When Ni4SnSiO8 (F-43m) is calculated with rigid-ion Morse (force field), the incompressibility is 161 GPa.
When tetragonal BaVNiP₂ (I4̄m2) is calculated with r2SCAN, the incompressibility is 78 GPa.
We ran PBEsol on cubic Fr₂Se (Fm3̄m) and found that its incompressibility is 14 GPa.
When monoclinic Sc₄Ga₂Ge₃O₁₅ (Cc) is calculated with PBEsol, the incompressibility is 151 GPa.
When NiAu4Cu5 (P4/mmm) is calculated with PET-OMat-S (machine-learned potential), the incompressibility is 145 GPa.
When BaSrUNiO6 (F-43m) is calculated with PBEsol+U, the incompressibility is 133 GPa.
When cubic SrSnO₃ (Pm3̄m) is calculated with AM05, the incompressibility is 149 GPa.
When Rb2NiS2 (Immm) is calculated with PBEsol, the incompressibility is 38 GPa.
When PdCuSn2 (P-3m1) is calculated with MACE-MPA-0 (machine-learned potential), the incompressibility is 81 GPa.
When tetragonal AgInSn₂ (P4/mmm) is calculated with PBEsol, the incompressibility is 56 GPa.
When rhombohedral Co₂AgAl₄ (R3̄m) is calculated with PBEsol, the incompressibility is 127 GPa.
We ran PET-OMat-S (machine-learned potential) on monoclinic YLu₃S₄Te₂ (C2) and found that its incompressibility is 47 GPa.